Calculated properties

r2SCAN predicts that Ni5B3 (nickel boride) (Pnma) has a magnetic moment of 0.00 μB per atom.
r2SCAN gives WBe2 (P6/mmm) a formation energy of -0.12 eV per atom.
r2SCAN gives Mn2Co (I4/mmm) a density of 7.45 g/cm³, an energy above competing phases of -79 meV/atom, a cohesive energy of 3.96 eV/atom and a states at Fermi level of 0.15 per eV per atom.
r2SCAN gives intermetallic LuYMoFe3 (P6_3mc) a largest atomic moment of 2.55 μB, a magnetisation of 0.00 T, a size of the spin polarisation at Fermi level of 0.00 % and a lead of parallel spins over the best other order of -98 meV per magnetic atom.
r2SCAN predicts that Ta2O3 (tantalum oxide) (R-3) has a formation energy of -2.60 eV per atom.
r2SCANh predicts that KNiO2 (potassium nickel oxide) (C2/m) has a formation energy of -1.38 eV per atom.
r2SCAN gives the (110) face of TiTcO4 (titanium technetium oxide) (I4_1md) a surface energy of 1.31 J/m².
GW (G₀W₀@r2SCAN) gives silver indium sulfide (Fd-3m) a computed band gap of 0.60 eV. As measured, AgInS2 (phase not stated) has a band gap of 1.9 eV (300 K, thermal gap).
AFQMC on cohesion (against r2SCAN+rVV10) gives LiCuS (lithium copper sulfide) (F-43m) a correction by AFQMC to the cohesive energy of -0.11 eV per atom.
r2SCAN predicts that Sr4SnO5 (strontium tin oxide) (P-1) has a computed band gap of 2.97 eV.
r2SCAN+rVV10 predicts that As1 K2 Se3 (C2/m) has a volume of 33.6 Å³ per atom.
r2SCAN+rVV10 predicts that S2 Se1 Ti2 (Cmc2_1) has a volume of 17.9 Å³ per atom.
G₀W₀@r2SCAN predicts that stibiocolumbite (NbSbO4) has a computed excess of the least direct gap over the band gap by G0W0, before the exciton of 0.20 eV.
r2SCAN+rVV10 predicts that LaAuS (lanthanum gold sulfide) (R-3m) has a density of 7.97 g/cm³, an energy above competing phases of 134 meV/atom, a cohesive energy of 5.32 eV/atom and a states at Fermi level of 0.33 per eV per atom.
r2SCAN predicts that B14 O3 Sc1 Y9 (P3m1) has a bulk modulus of 166 GPa.
r2SCAN predicts that Sc6Ir16Si7 (Fm-3m) has a shear modulus of 76 GPa and a Young's modulus of 205 GPa.